According to DFT (r2SCAN), LaYPd4Sn2 (R-3m) has a L* value of 70, a colour parameter a* of 4, a colour coordinate b* of 11 and a chroma in the CIE L*a*b* colour space of 12.

At the DFT (r2SCAN) level, In9Ag2Sr3 (Immm) shows a L* value of 84, a colour parameter a* of 0.00, a colour coordinate b* of -1 and a chroma in the CIE L*a*b* colour space of 1.

According to DFT (r2SCAN), SnAg3Mg (Cmcm) has a L* value of 85, a colour parameter a* of 1, a colour coordinate b* of 1 and a chroma in the CIE L*a*b* colour space of 2.

According to DFT (r2SCAN), Ga4Pt2MgCa (Amm2) has a L* value of 81, a colour parameter a* of 0.00, a colour coordinate b* of 6 and a chroma in the CIE L*a*b* colour space of 6.

At the DFT (r2SCAN) level, Zn2PdLa8 (C2/m) shows a L* value of 86, a colour parameter a* of -2, a colour coordinate b* of 4 and a chroma in the CIE L*a*b* colour space of 4.

At the DFT (r2SCAN) level, Ni2Hf3Si4 (C2/m) shows a L* value of 76, a colour parameter a* of 0.00, a colour coordinate b* of 3 and a chroma in the CIE L*a*b* colour space of 3.

At the DFT (r2SCAN) level, Ir2RuCa4 (C2/m) shows a L* value of 73, a colour parameter a* of 0.00, a colour coordinate b* of -2 and a chroma in the CIE L*a*b* colour space of 3.

According to DFT (r2SCAN), PtTbP (P-6m2) has a L* value of 71, a colour parameter a* of 2, a colour coordinate b* of 7 and a chroma in the CIE L*a*b* colour space of 8.

According to r²SCAN+rVV10, PdAg2GeSe4 (I-4) has a L* value of 53, a colour parameter a* of 3, a colour coordinate b* of 1 and a chroma in the CIE L*a*b* colour space of 3.

At the DFT (r2SCAN) level, Sc3InN2 (P63/mmc) shows a L* value of 75, a colour parameter a* of -1, a colour coordinate b* of 19 and a chroma in the CIE L*a*b* colour space of 19.

At the DFT (r2SCAN) level, Cu2TiP (I41/amd) shows a L* value of 78, a colour parameter a* of 0.00, a colour coordinate b* of 4 and a chroma in the CIE L*a*b* colour space of 4.

According to DFT (r2SCAN), Pd6HfY (P4/mmm) has a L* value of 81, a colour parameter a* of -1, a colour coordinate b* of -4 and a chroma in the CIE L*a*b* colour space of 4.

At the DFT (r2SCAN) level, MgCa4Sr3 (P4/mmm) shows a L* value of 89, a colour parameter a* of -2, a colour coordinate b* of 12 and a chroma in the CIE L*a*b* colour space of 13.

At the DFT (r2SCAN) level, Sn4ZnPt3Ba2 (P-4m2) shows a L* value of 81, a colour parameter a* of -2, a colour coordinate b* of 15 and a chroma in the CIE L*a*b* colour space of 15.

At the DFT (r2SCAN) level, BaRu4B4 (P42/n) shows a L* value of 76, a colour parameter a* of 2, a colour coordinate b* of 0.00 and a chroma in the CIE L*a*b* colour space of 2.

According to DFT (r2SCAN), Al6Ag2Ba (P4/mmm) has a L* value of 89, a colour parameter a* of 0.00, a colour coordinate b* of -1 and a chroma in the CIE L*a*b* colour space of 1.

At the DFT (r2SCAN) level, Sn5Nb6Sc (R-3m) shows a L* value of 75, a colour parameter a* of 1, a colour coordinate b* of 1 and a chroma in the CIE L*a*b* colour space of 1.

According to DFT (r2SCAN), Ni3Y4Ge (Pmm2) has a L* value of 80, a colour parameter a* of -1, a colour coordinate b* of 5 and a chroma in the CIE L*a*b* colour space of 6.

At the DFT (r2SCAN) level, In4Mg4Ca3 (Immm) shows a L* value of 85, a colour parameter a* of -2, a colour coordinate b* of 2 and a chroma in the CIE L*a*b* colour space of 3.

At the DFT (r2SCAN) level, Cu4Y3Ca (R-3m) shows a L* value of 68, a colour parameter a* of 4, a colour coordinate b* of 9 and a chroma in the CIE L*a*b* colour space of 9.

According to r²SCAN+rVV10, CuY3Te2 (C2/m) has a L* value of 58, a colour parameter a* of 4, a colour coordinate b* of -8 and a chroma in the CIE L*a*b* colour space of 9.

At the DFT (r2SCAN) level, InAu4Sc2Ca (R-3m) shows a L* value of 78, a colour parameter a* of 2, a colour coordinate b* of 3 and a chroma in the CIE L*a*b* colour space of 4.

According to DFT (r2SCAN), Sr2Pt3CuZn4 (P-4m2) has a L* value of 83, a colour parameter a* of -1, a colour coordinate b* of 11 and a chroma in the CIE L*a*b* colour space of 11.

According to DFT (r2SCAN), W2VTa (F-43m) has a L* value of 78, a colour parameter a* of -1, a colour coordinate b* of 0.00 and a chroma in the CIE L*a*b* colour space of 1.